[optB88-vdW//rev-vdW-DF2] the reaction AlCpI* → Al(Cp)* + I* on Al/Sc-terminated Al3Sc(111) (remark: the same calculation in rev-vdW-DF2 missed its lab check): energy barrier for the surface reaction from the adsorbed initial state = 0.02 eV